DFT results

| formula | case | functional | remark | NQCC C_Q for ¹⁷O [MHz] |
|---|---|---|---|---|
| amorphous Ga-Zn oxide (Ga:Zn = 1:2) | O atom (bonded to 3 Zn; 3.89 Å from the defect) at interstitial H (charge -1; as H on metal; nearest metals Zn at 1.6 Å, Zn at 1.7 Å, Zn at 2.0 Å, Zn at 2.7 Å and Zn at 3.4 Å) | HSE06 on r²SCAN geometries | such values missed their lab check; a learned potential made the glass; usually not the lowest form at this charge; the sign means little, as η is near 1 | 4.16 |
| non-crystalline In-Zn oxide of metal composition In:Zn = 1:1 | O atom (bonded to 4 Zn at 1.93 to 2.11 Å), undefected host, quenched structure no. 5 | r²SCAN with semicore states | such values missed their lab check; a learned potential made the glass | -3.77 |